Relaxed structures from a DFT study of Ru on Al's site in Al2SbAs (P-4m2)

They can include metastable forms and reference structures, such as a clean host or a free molecule. Learned potentials proposed many of the starting structures, and made any amorphous part.

A periodic cell (Al23As12RuSb12, charge +1, net moment 2 μB), relaxed in DD-RSH-CAM with forces of up to 0.12 eV/Å left:
48
Lattice="-4.1789 -8.3578 -5.9181 4.1789 -8.3578 5.9181 -8.3578 4.1789 5.9181" pbc="T T T"
Ru -4.175 -6.245 -4.031
As -6.4 -6.261 -3.063
Al -6.264 -4.162 -1.65
Al -6.267 -8.363 -1.643
Al -2.09 -8.351 -1.613
Al -2.098 -4.158 -1.608
Al -2.085 -12.567 -1.549
Sb -8.338 -8.334 -0.017
Sb -4.19 -8.329 -0.034
Sb -8.333 -4.192 -0.015
Sb -4.194 -4.192 -0.023
Sb -0.003 -4.131 -0.001
Sb 0.012 -16.536 0.138
Sb 0.022 -12.677 0.13
Al -8.216 -2.082 1.539
Al -4.194 -10.415 1.565
Al -8.345 -6.268 1.596
Al -4.195 -6.269 1.594
Al 0.001 -6.254 1.599
Al -4.157 -2.09 1.56
Al -0.005 -10.464 1.661
Al 0.031 -2.042 1.658
As -6.276 -10.418 2.943
As -2.093 -6.254 2.94
As -10.304 -2.079 2.886
As -2.087 -2.095 2.942
As -2.122 -10.419 2.95
As 2.091 -10.396 3.01
As -10.403 -6.286 3.001
As -6.281 -6.284 2.986
As -6.206 -2.083 2.97
Al -6.267 -12.46 4.344
Al -6.257 -8.381 4.349
Al -2.102 -8.331 4.302
Al -6.255 -4.177 4.317
Al -2.103 -4.173 4.304
Al -6.262 0.014 4.324
Al 2.086 -8.29 4.374
Sb -4.164 -8.321 5.931
Sb -0.032 -8.337 5.922
Sb -8.356 -4.199 5.912
Sb -4.177 -4.164 5.922
Sb -0.026 -4.155 5.913
Al -4.219 -6.235 7.523
Al -0.171 -6.237 7.485
Al -4.181 -2.068 7.492
As -2.178 -6.221 8.939
As -6.259 -2.07 8.88

A periodic cell (Al23As12RuSb12, charge -1, net moment 2 μB), relaxed in HSE06:
48
Lattice="-4.1789 -8.3578 -5.9181 4.1789 -8.3578 5.9181 -8.3578 4.1789 5.9181" pbc="T T T"
As -6.302 -6.27 -2.973
As -2.08 -10.423 -2.944
Al -2.075 -12.543 -1.611
Al -6.288 -8.318 -1.601
Al -2.07 -8.318 -1.6
Al -6.298 -4.22 -1.598
Al -2.073 -4.209 -1.594
Sb -0.012 -16.565 0.007
Sb -8.364 -8.355 0.019
Sb 0.005 -8.409 0.016
Sb -4.179 -8.344 -0.02
Sb -8.376 -4.156 0.014
Sb -4.181 -4.178 -0.016
Sb 0.004 -4.129 0.024
Al -0.003 -10.553 1.586
Al -4.168 -10.446 1.554
Al -8.363 -6.252 1.59
Al -4.181 -6.263 1.575
Al -0.005 -6.27 1.569
Al -8.352 -2.08 1.623
Al -4.165 -2.09 1.579
Al 0.013 -1.988 1.595
Ru 0.001 -14.624 1.665
As -6.251 -10.452 2.928
As 2.073 -6.278 2.94
As -2.097 -10.474 2.956
As 2.082 -10.474 2.962
As -6.264 -6.266 2.958
As -2.091 -6.27 2.953
As -10.418 -2.083 2.957
As -6.241 -2.086 2.966
As -2.083 -2.068 2.961
Al -6.286 -12.526 4.32
Al -6.275 -8.372 4.309
Al -2.083 -8.373 4.311
Al 2.092 -8.366 4.31
Al -6.265 -4.179 4.327
Al -2.072 -4.169 4.313
Al -6.271 0.007 4.332
Sb -8.354 -8.513 5.915
Sb -4.176 -8.371 5.903
Sb 0.004 -8.354 5.912
Sb -4.166 -4.185 5.914
Sb 0.014 -4.196 5.91
Al -4.198 -6.283 7.5
Al -0.016 -6.273 7.529
Al -4.186 -2.094 7.508
As -2.118 -6.267 8.876
